Simulation summary

With r2SCAN+rVV10, we obtain for LaSeS (space group P21/c) a cell volume per atom of 24 Å³ per atom.

With r2SCAN's bands fitted to HSE06's (with spin-orbit coupling), we obtain for AuAlGeSe₄ (space group I4̄) (temperature: 600, bands: hse06, carriers: holes, doping: 19) a HSE06+SOC band gap of the bands used of 1.74 eV.

With HSE06, we obtain for ordered Ga₀.₂Al₀.₈P (space group Cmc2₁) a calculated bandgap of 2.5 eV.

With LDA, we obtain for the (310) surface plane of Sc₃MgC (space group Pm3̄m) a surface energy γ of 1.5 J/m2.

Calculations on ScSbO3 (space group R-3) (temperature: 300) with Boltzmann equation in r2SCAN+rVV10 yield an average lattice thermal conductivity at 300 K from the Boltzmann transport equation with r2SCAN of 15.14 W/mK, a mean phonon Γ/ω (r2SCAN+vdW, 300 K) of 1.4 % and a proportion of κ_L due to wave-like phonon tunnelling at 300 K (Boltzmann equation, r2SCAN) of 1.27 %.

Calculations on Co4Rh2O9 (space group P-3c1) with r2SCAN yield a cell volume per atom of 9 Å³ per atom.

With r2SCAN, we obtain for the (100) surface plane of AuO (space group P4₂/mmc) a surface energy γ of 0.2 J/m2.

Calculations on TiO₂ (titanium(IV) oxide) (space group Pnma) (temperature: 300) with Boltzmann equation in PET-MAD, on a structure that the potential relaxed and DFT didn't yield a direction-averaged lattice thermal conductivity at 300 K from the phonon BTE with a machine-learning interatomic potential of 6.03 W/mK, a phonon thermal conductivity in the direction of highest conductivity at 300 K from Boltzmann transport calculations with an ML potential of 9.47 W/mK, a lattice thermal conductivity along the least conductive direction at 300 K (BTE, machine-learned potential) of 4.21 W/mK, an anisotropy factor κ_lat(max)/κ_lat(min) at T = 300 K from the BTE with MLIP force constants of 2.25, a MLIP-BTE average κ_lat at 300 K with no isotope scattering of 6.05 W/mK and a MLIP-BTE average phonon linewidth normalized by frequency at 300 K of 5.14 %. Experimentally, TiO2 (phase not stated) has a thermal conductivity of 8.4 W/(m K) (ceramic, 300 K, 2% porosity).

With r2SCAN, we obtain for Sr3C6F5 (space group P-6m2) a minimum plasma energy over polarizations of 0.10 eV, a ratio of the second-largest to the largest principal plasma energy of 1, an α_sol (flat surface) of 51 %, a daylight transmittance at a film thickness of 10 nm of 99 %, a −Re(ε)/Im(ε) at a wavelength of 633 nm of 0.22 and a reflectance R at λ = 633 nm of 60 %.

With r2SCAN, we obtain for Na₂Sn₂S₃ (space group I2₁3) a theoretical density of 3.58 g/cc, a signed distance to the hull of all other phases (positive above) of 50 meV atom⁻¹ and an atomization energy per atom of 3.34 eV atom⁻¹.

With r2SCAN, we obtain for Pd₆PH₃ (space group Pmma) a G of 47 GPa and an elastic modulus of 130 GPa.

Calculations on the (110) surface plane of Sc₁₅Ru₂₀In₄Ga (space group I4/m) with r2SCAN yield a surface energy γ of 1.9 J/m2.